Computed values

At the DFT-r2SCAN level, trigonal Cd$_5$HgTe$_6$ (P31m, trigonal) shows an atomic volume of 35.3 Å3/atom. According to r²SCAN+rVV10, a substitutional Co impurity at the Rh site ($\mathrm{Co_{Rh}}$) in orthorhombic H$_4$Li$_3$Rh (Cmcm, orthorhombic) (site fraction 1/8) has a substitution energy E$_{sub}$ of 1.40 eV. According to DFT-HSE06, the (010) surface of Co2Pt2Cu (Imm2) (7.2 Å film) has a workfunction of 4.78 eV. According to MS1, a monoclinic GeN$_2$OSi(010) slab (Cc, monoclinic) (5.6 Å thick film) (remark: doubtful: it includes the strain energy of another functional's geometry) has a surface formation energy of 1.91 J m⁻². At the DFT (LDA) level, the (100) surface of RbLiSe (P4/nmm) (11.4 Å film) (remark: doubtful: it includes the strain energy of another functional's geometry) shows a surface formation energy of 0.45 J m⁻². At the DFT-r2SCAN level, an orthorhombic CdHg$_4$Se$_3$Te$_2$(100) slab (Imm2, orthorhombic) (6.7 Å thick film) shows an ionisation energy of 5.27 eV. According to DFT-r2SCAN, a rhombohedral BLa$_2$Pd$_6$(0001) slab (R-3m, rhombohedral) (5.1 Å thick film) (remark: doubtful) has a workfunction of 3.52 eV. At the DFT (LDA) level, an orthorhombic C$_2$NiYb(010) slab (Amm2, orthorhombic) (4.5 Å thick film) (remark: 4f levels left out; 4f moments left out) shows a largest atomic spin magnetic moment of 0.000 μB. According to DFT-r2SCAN, the (001) surface of W2Cr (Cmcm) (10.9 Å film) has a mean distance to the closest neighbouring atom of 2.591 Å, a vertical distance between the film's topmost and bottommost nuclei of 8.702 Å and a shortest interatomic contact of 2.524 Å. At the DFT-HSE06 level, a neutral Pd-on-Pt antisite ($\mathrm{Pd_{Pt}}$) in orthorhombic AgMgPdPt (Pmmm, orthorhombic) (32-atom simulation cell, with respect to the elemental phases) (remark: doubtful: it includes the strain energy of another functional's geometry) shows an E$_f$ of -0.05 eV. According to WC, tetragonal AuIr$_2$Zn$_3$ (P4/mmm, tetragonal) has a DOS near E$_F$ (about ±0.2 eV) of 0.298 states/eV per atom. At the DD-r²SCANH level, a substitutional Br impurity at the S site ($\mathrm{Br_{S}}$) (site 2 of 4) in trigonal Hf$_3$S$_4$Se$_4$Sn (P3m1, trigonal) (site fraction 1/12) (remark: doubtful) shows a net spin magnetisation per cell of 0.500 μB and a largest atomic spin magnetic moment of 0.112 μB.